Calculated properties

Formula; Space group; System; Method; Calculated band gap [eV]; experiment
YVO4; I41/amd; -; CAM-B3LYP; 7.56; band gap 3.5 eV (host of activated phosphor)
NbTiGeSi₃; #5; -; PBEsol+DMFT; 0.00; -
Al₃BAs₄; #25; on the lattice of Al3BP4; M05; 2.14; -
CsCl-type rubidium iodide; #221; -; B3PW91; 4.83; RbI (Fm-3m): band gap 6.37 eV